Simulation summary

Hf₂In₆LaZn₃ (C2/m, #12) by r²SCAN → average bond length from Hf to its 12 closest atoms 3.090 angstrom, average bond length from La to its 12 closest atoms 3.175 angstrom
Hf₂InTi₂ (Immm, #71) by r²SCAN → average bond length from Hf to its 12 closest atoms 3.089 angstrom